* K2LiFeCl6 (Fm-3m): DFT-HSE06 computed band gap 2.88 eV